Computed values

[r2SCAN] In₄Se₃S, As on the Se site (site 3 of 3) in a sheet, 1 out of 12: net spin moment of the cell = 1 μB, largest spin moment on one atom = 0.338 μB
[r2SCAN+rVV10] Y2NiZnO6 [R-3], Al substituting for Zn, 1 in 4: net spin moment of the cell = 1 μB, largest spin moment on one atom = 0.370 μB
[r2SCAN+rVV10] manganese disulfide (MnS₂), Fe on the Mn site in a sheet, 8.33% Fe substitution (remark: doubtful: the moment doesn't fit the electron count, so bands are partly filled on this k-mesh): net spin moment of the cell = 34.56 μB, largest spin moment on one atom = 3.084 μB
[HSE06] Ba₄Ti₃O₁₀ [Fmm2, #42], P on the O site (site 2 of 4), 1 out of 20: net spin moment of the cell = 1 μB, largest spin moment on one atom = 0.789 μB